Simulation summary

Formula	Symmetry	Functional	Remark	Formation enthalpy [eV/atom]
SnGe₄Si	Imm2	r²SCAN	-	0.07
Mg₂BiSbO₆	R-3	LDA	doubtful: it includes the strain energy of another functional's geometry	-2.26
TiZr₂S₆	C2/m	r2SCAN+D3(BJ)	-	-1.77
NbCr₃C₄	Pm-3m	r²SCAN	-	-0.08